GAM run on La3Co2Ni4 (space group C2/m), lanthanum-site barium (site 2 of 2), 1 in 9 finished: mean density of states in a window of roughly ±0.4 eV centred on E_F = 1.032 states/eV per atom
DFT (r2SCAN) run on Rb2ThAg2Se4 (space group C2/m), selenium-site antimony (4-fold site), 12.5% Sb finished: lattice parameter along the a axis = 15.95 Å, cell parameter along the b axis = 4.304 Å, lattice parameter c = 8.339 Å, ⟨d_NN⟩ (dopant site, 4-fold coordination) = 2.877 Å, volume change per atom = 2.396 %